A Ti interstitial in zinc-blende GaAs in No. 216 (charge +1, spin 3/2, about Td symmetry, nucleus: As with 4 Ga at 2.39 to 2.46 Å, 5.02 Å from the atom with the most spin, mean of 4 alike) was studied in HSE (remark: the isotropic part lacks core polarization; in a test radical the isotropic part was over 25% off the all-electron value), where its smallest-magnitude principal value of the ⁷⁵As hyperfine tensor equals 8.17 MHz, its intermediate-magnitude principal value of the ⁷⁵As hyperfine tensor equals 10.2 MHz and its principal HFCC A(⁷⁵As), greatest in magnitude equals 10.2 MHz.